formula	symmetry	case	method	remark	result
Y₂Rh₂Zn	C2/c	(010) face, 5.3 Å slab	DFT-r2SCAN	-	density of states within about 0.2 eV of the Fermi level 0.610 states/eV per atom
FeZn2	Cmcm	-	DFT-PBEsol	-	density of states within about 0.2 eV of the Fermi level 0.405 states/eV per atom; spin polarisation near the Fermi level -20.20 %; largest spin moment on one atom 2.272 μB
LaPtGa₃	I4mm	(100) face, 4.3 Å slab	HISS	-	density of states within about 0.2 eV of the Fermi level 0.669 states/eV per atom
NdAlH₆	R3̄m	-	v2-sregTM	-	density of states within about 0.2 eV of the Fermi level 0.684 states/eV per atom; spin polarisation near the Fermi level 100 %; largest spin moment on one atom 2.798 μB
LaTi₂Rh₂	I4/mmm	(100) face, 6.4 Å slab	AM05	-	density of states within about 0.2 eV of the Fermi level 1.423 states/eV per atom
TaNbC	P3m1	(112̄0) face, 7.8 Å slab	DFT-r2SCAN	-	density of states within about 0.2 eV of the Fermi level 0.556 states/eV per atom
BaAgGaGe2	I-4m2	-	DFT-PBEsol	-	density of states within about 0.2 eV of the Fermi level 0.293 states/eV per atom
Ba₃Pd₃Cu	-	slab cut parallel to the (001) plane, thickness ≈ 15 Å, indices referred to the ordered cell, Pt substituted for the outermost Pd	DFT-r2SCAN	-	density of states within about 0.2 eV of the Fermi level 0.303 states/eV per atom
Cu₇Al₃	C2/m	(100) face, 12.8 Å slab	DFT-PBEsol	-	density of states within about 0.2 eV of the Fermi level 0.372 states/eV per atom
InNiGe	F4̄3m	(110) face, 10.4 Å slab	vdW-DF3-opt2	-	density of states within about 0.2 eV of the Fermi level 0.494 states/eV per atom
Fe	P6/mmm	(11-20) surface, 3.8 Å film	DFT-PBEsol	-	density of states within about 0.2 eV of the Fermi level 1.395 states/eV per atom; spin polarisation near the Fermi level -40.06 %; largest spin moment on one atom 2.637 μB
ScNiAl₄	P2₁/m	(110) face, 3.8 Å slab	r²SCAN+rVV10	doubtful	density of states within about 0.2 eV of the Fermi level 0.627 states/eV per atom
Sc₄RuPd₃	P4/mmm	(110) face, 11.3 Å slab	HISS	doubtful	density of states within about 0.2 eV of the Fermi level 0.504 states/eV per atom
CaPtCuGa2	I-4m2	-	DFT-r2SCAN	-	density of states within about 0.2 eV of the Fermi level 0.460 states/eV per atom
CoAg₃Cu₂	C2/m	-	DFT-HSE06	-	density of states within about 0.2 eV of the Fermi level 0.244 states/eV per atom; spin polarisation near the Fermi level -5.92 %; largest spin moment on one atom 2.011 μB
HfIrIn	P-62m	(10-10) surface, 15.5 Å film	vdW-DF3-opt1	-	density of states within about 0.2 eV of the Fermi level 0.583 states/eV per atom
Zr₆VGa₂	P6̄2m	(101̄0) face, 13.0 Å slab	DFT-HSE06	-	density of states within about 0.2 eV of the Fermi level 0.746 states/eV per atom
IrCu	-	slab cut parallel to the (100) plane, t_film ≈ 11 Å, surface ∥ parent {111}_cubic, outermost Cu → Al	TASK	-	density of states within about 0.2 eV of the Fermi level 0.786 states/eV per atom
In₂Se (indium(I) selenide)	Cmcm	(001) face, 6.0 Å slab	SOGGA	-	density of states within about 0.2 eV of the Fermi level 0.348 states/eV per atom
Co₃Ni	Pmmn	(100) face, 4.0 Å slab	DFT-r2SCAN	-	density of states within about 0.2 eV of the Fermi level 0.728 states/eV per atom; spin polarisation near the Fermi level -66.88 %; largest spin moment on one atom 1.938 μB
Zr₄TiIn₅	P4/mmm	(110) face, 4.4 Å slab	DFT-r2SCAN	-	density of states within about 0.2 eV of the Fermi level 2.080 states/eV per atom
CuAl₅	P4/mmm	-	HISS	-	density of states within about 0.2 eV of the Fermi level 0.303 states/eV per atom
SrAuIn	Pnma	(010) face, 7.1 Å slab	DFT-HSE06	-	density of states within about 0.2 eV of the Fermi level 0.619 states/eV per atom
SrPt2CuGa	I-4m2	(100) surface, 4.2 Å film	DFT-PBEsol	-	density of states within about 0.2 eV of the Fermi level 0.426 states/eV per atom
BaNi₃P₂	C2/m	(100) face, 13.2 Å slab	DFT-PBEsol	-	density of states within about 0.2 eV of the Fermi level 0.697 states/eV per atom
LaNi₂Ga	P6₃/mmc	(101̄0) face, 10.8 Å slab	HSEsol	doubtful	density of states within about 0.2 eV of the Fermi level 0.520 states/eV per atom
LaNiCuSi₂	I4̄m2	(100) face, 8.2 Å slab	r²SCAN+SOC	-	density of states within about 0.2 eV of the Fermi level 0.706 states/eV per atom
NiAgF₂	R3̄m	(112̄0) face, 8.7 Å slab	DFT-HSE06	doubtful	density of states within about 0.2 eV of the Fermi level 0.245 states/eV per atom; spin polarisation near the Fermi level -72.62 %
Sb₄Se₃Te₃	Immm	-	BLYP	-	density of states within about 0.2 eV of the Fermi level 0.523 states/eV per atom
Sr₅AgZn₄	P4/mmm	(101) face, 7.5 Å slab	DFT-HSE06	-	density of states within about 0.2 eV of the Fermi level 0.666 states/eV per atom
Ta₃Au	P4/mmm	(110) face, 7.1 Å slab	DFT-r2SCAN	-	density of states within about 0.2 eV of the Fermi level 0.956 states/eV per atom
ZrPd₂Cu	Pmmn	(100) face, 9.1 Å slab	HLE17	-	density of states within about 0.2 eV of the Fermi level 0.539 states/eV per atom